Calculated properties

Task: estimate the r²SCAN+rVV10 result for a substrate-free ZrO₂ film 6 cation layers thick, cut parallel to the (110) plane of the tetragonal P42/nmc crystal (indexing cell 3.6 Å × 3.6 Å × 5.2 Å, H₂O uptake of 3 per 26 Å² per side) (remark: not checked against measurements; some molecules are loosely bound and turn easily; sensitive to the arrangement of H).
Answer: magnitude of the difference between its faces' vacuum levels 0.00 eV and change in ionisation energy from the bare film (from the bulk band edge, mean of both faces) -1.91 eV

Q: What does scalar-relativistic MP2 give for a free pair of neutral magnesium and titanium atoms (lowest electronic state found, classical scattering, repulsive part of the potential, vs. center-of-mass energy) (remark: not checked against measurements)?
A: The momentum-transfer cross section (at 100 eV) is 3.10 Å², the momentum-transfer cross section (at 300 eV) is 1.63 Å², the momentum-transfer cross section (at 1000 eV) is 0.724 Å² and the momentum-transfer cross section (at 3000 eV) is 0.320 Å².

Q: What does HSE06 (relaxed in HSE06) give for amorphous indium gallium zinc oxide (In:Ga:Zn = 2:3:1 in atomic ratio) with interstitial hydrogen (S5 (174-atom structural model)) (remark: a learned potential made the glass; the activation energy is too high, to judge by measurements)?
A: The long-range migration barrier from the deepest site (charge +1) is 1.56 eV.

Task: estimate the r²SCAN result for hexagonal SiC (4H, P6₃mc) with 1.3×10²¹ B atoms/cm³ occupying 2.78% of the Si positions (uncharged dopants in a regular array, each on a hexagonal site next to 4 carbon atoms, r2SCAN lattice as before doping, 3m symmetry at the dopant, SOC ignored) (remark: the same calculation in HSE06 missed its lab check; another form is close in energy, and other methods may prefer it).
Answer: optical effective mass along c (undoped host with as many holes in rigid bands) 0.988 m_e and optical effective mass perpendicular to c (undoped host with as many holes in rigid bands) 1.11 m_e

Task: estimate the r²SCAN result for HfO₂ in the antipolar Pbca phase with Sn substituting on 3.12% of cation sites and uncompensated V_O on 3.12% of O sites (no applied stress, one SQS realization with cell contents Hf₃₁SnO₆₂) (remark: not checked against measurements).
Answer: energy relative to the polar Pca21 phase -5.4 meV per formula unit

Q: What does r²SCAN give for an H on metal at an O vacancy holding two H (charge 0) in amorphous In-Ga-Zn oxide (In:Ga:Zn = 5:1:3) (remark: such values missed their lab check, which had only other elements; a learned potential made the glass; some sites include a lasting rearrangement of the glass)?
A: The size of the quadrupole coupling C_Q of ²H (mean over 8 sites) is 0.051 MHz, the size of the quadrupole coupling C_Q of ²H (lowest of 8 sites) is 0.034 MHz, the size of the quadrupole coupling C_Q of ²H (highest of 8 sites) is 0.060 MHz and the scatter (1σ) of the size of the quadrupole coupling C_Q of ²H (over 8 sites) is 0.009 MHz.

Task: estimate the r²SCAN result for interstitial hydrogen in amorphous indium zinc oxide (In:Zn = 1:5) (charge +1, hydroxyl O bonded to Zn at 1.99 and 2.07 Å and In at 2.17 Å, next O at 1.56 Å from H) (remark: a learned potential made the glass; this method's wavenumbers just missed their lab check).
Answer: harmonic O-H stretch wavenumber 2608 cm-1, O-H bond length 1.022 Å and Bader charge of H 0.63 e

Q: What does HSE06-D3//r²SCAN+rVV10 give for HCOOH on alpha-cristobalite SiO₂(101) bearing 4.9 surface F per nm² (0.61 intact molecules per nm²) (remark: not checked against measurements)?
A: The adsorption energy (negative if bound) is -0.41 eV.

Task: estimate the LAK on r²SCAN geometries result for an In atom (with a share of the trapped electrons; neighbours O at 2.10, 2.18 and 2.20 Å; nearest metal Zn at 2.66 Å; 2.08 Å from the defect) at an O vacancy (charge 0; the missing O was bonded to 2 Ga and 1 Zn; nearest metals In at 2.1 Å, Zn at 2.1 Å, Ga at 2.2 Å, Ga at 2.9 Å and In at 3.2 Å) in amorphous InGaZnO4 (remark: such values missed their lab check, which had only other elements; a learned potential made the glass).
Answer: quadrupole coupling C_Q of ¹¹⁵In -289 MHz and field-gradient asymmetry η 0.49

Task: estimate the transition-state theory on HSE06-D3(BJ)//r²SCAN+rVV10 result for the reaction TiCl4 → TiCl3* + Cl* (with one of the surface's OH pulled off it and onto the Ti, so that the unit has no bond to the surface) on Cu₂O(100) with 5.6 bridging OH/nm² (model of native copper oxide) (supercell area 1.43 nm², p_gas = 10 Pa) (remark: r2SCAN+rVV10 missed its lab check on sticking probabilities; includes a rearrangement of the surface).
Answer: log10 of the rate constant of the reaction from the adsorbed state in s⁻¹ (250 °C) 12.6

Q: What does r²SCAN with HSE06 band edges + a polaron self-interaction correction give for a Zn dopant on a Hf site in ordered Hf₀.₅Zr₀.₅O₂ in Cmmm, no. 65 (remark: the host's gap may be too narrow; the carriers probably lie mostly on the host's atoms)?
A: The transition level above valence band (-1/-2) is 0.92 eV and the transition level below conduction band (-1/-2) is 4.38 eV.

Task: estimate the optB86b-vdW on r²SCAN geometries result for a Ni dopant on a B site in zirconium boride (ZrB₂) in P6/mmm, no. 191 (remark: not checked against measurements; may not be converged with the cell's size).
Answer: solution energy (against bulk Ni and bulk B) 2.03 eV

Q: What does optB88-vdW//rev-vdW-DF2 give for the reaction CH2CH(CH)O* + O* → CH2CH(C)O* + OH* on Mo(111) (remark: not checked against measurements)?
A: The reaction energy (each species adsorbed separately) is -0.05 eV.

Task: estimate the r²SCAN+rVV10//rev-vdW-DF2 result for SiI₃OCH(CH₂N(CH₃)₂)(CH₃)* dissociation to SiI₃* + dmap* over NiSi(111) (Ni/Si termination) (dmap: 1-dimethylamino-2-propoxide) (remark: the same calculation in rev-vdW-DF2 missed its lab check; a lower path, on which other bonds change too, may exist; it probably has a faster way to split; only an estimate, as no saddle converged).
Answer: activation barrier from the adsorbed reactant 1.19 eV and energy of the transition state relative to the gas-phase reactant -0.80 eV

Task: estimate the r²SCAN result for decohesion at a (0001) layer of phosphorus atoms substituting for ruthenium in elemental ruthenium (Ru) in P6₃/mmc, no. 194 (P areal density 3.95 nm⁻², i.e. 1 per 4 in-plane primitive cells, uncharged cell, interlayer spacing 2.13 Å at the cut) (remark: this method missed its lab check).
Answer: change in the relaxed work of separation per P atom (its segregation energy from the crystal to the new surface, negative if it embrittles) -1.77 eV and relative change in the relaxed work of separation (from the pure crystal's) -19.6 %

Q: What does PBEsol + Boltzmann transport with a constant relaxation time give for δ-tantalum(III) nitride in Fm-3m, no. 225 (DFT-r2SCAN optimised crystal structure) (remark: the same calculation in r2SCAN missed its lab check on Hall coefficients for a constant mean free path; the lattice has imaginary phonons at 295 K in one or more functionals)?
A: The ordinary weak-field Hall coefficient at 295 K (negative if electron-like) is -0.557 ×10⁻¹⁰ m³/C.